K2CdPb (space group Cmcm), (001) surface, ending in Cd over K2Pb; r²SCAN; work function: 3.27 eV
rhombohedral MgZr4C3 (space group R-3m, rhombohedral), (10-11) facet, Zr-terminated, with C, Mg, Zr, Zr, C and C beneath; r²SCAN; work function: 3.05 eV
orthorhombic Sc2ZrN3 (space group Immm, orthorhombic), (011) facet, terminated by half a plane of Zr, with N beneath; r²SCAN; work function: 2.76 eV
Ti3Pd5 (space group P4/mmm), (110) surface, ending in Ti3Pd5 over Ti3Pd5; r²SCAN; work function: 4.34 eV
hexagonal Ti5CuSb3 (space group P63/mcm, hexagonal), (10-11) facet, terminated by half a plane of Ti2Cu, with Sb beneath; r²SCAN; work function: 3.79 eV
tetragonal Sc4PdAg3 (space group P4/mmm, tetragonal), (100) facet, terminated by 4 Sc, with PdAg3 beneath; r²SCAN; work function: 3.36 eV
monoclinic Ca6Ga2O (space group P21/c, monoclinic), (001) facet, Ca-terminated, with 2 Ga beneath; r²SCAN; work function: 2.67 eV
hexagonal V4AlC2P (space group P-6m2, hexagonal), (10-10) facet, terminated by P (out of V2P), with 2 V (out of V2Al) and 2 C beneath; r²SCAN; work function: 4.71 eV
YNiAl4 (space group Cmcm), (010) surface, ending in half a plane of Al over Al; r²SCAN; work function: 4.09 eV
rhombohedral Gd5Fe2B6 (space group R-3m, rhombohedral), (0001) facet, terminated by half a plane of Gd, with 2 Gd beneath; r²SCAN; work function: 2.95 eV
monoclinic Cr2VTe4 (space group C2/m, monoclinic), (001) facet, Cr-terminated, with Te beneath; r²SCAN; work function: 3.99 eV
tetragonal EuPd2Sb2 (space group P4/nmm, tetragonal), (001) facet, Eu-terminated, with Sb beneath; r²SCAN; work function: 2.16 eV